wurtzite gallium mononitride (No. 186), Ga vacancy complexed with a H interstitial, charge 0, spin 1, about Cs symmetry, nucleus: Ga with 4 N at 1.89 to 1.98 Å, 4.7 Å from the atom with the most spin
functional: PBEsol on HSE06 geometries
remark: the isotropic part lacks core polarization
Fermi contact term for ⁶⁹Ga: -15.7 MHz
anisotropic part (A∥ − a_iso)/2 of the ⁶⁹Ga hyperfine interaction: 1.49 MHz

InGaZnO4 (P2/m), interstitial Ga, Ga and Zn ordered in rows, charge +2, spin 1/2, about Cs symmetry, nucleus: Ga with 5 O at 1.86 to 2.03 Å, 4.85 Å from the atom with the most spin
functional: PBEsol on HSE06 geometries
remark: this charge is never the stable one; the isotropic part lacks core polarization
Fermi contact term for ⁶⁹Ga: 75.2 MHz
anisotropic part (A∥ − a_iso)/2 of the ⁶⁹Ga hyperfine interaction: 0.82 MHz